Q: What does r²SCAN give for Cd_La in A-lanthanum sesquioxide (remark: this charge state isn't settled)?
A: The Bader charge of the Cd atom (defect charge +2) is 1.26 e.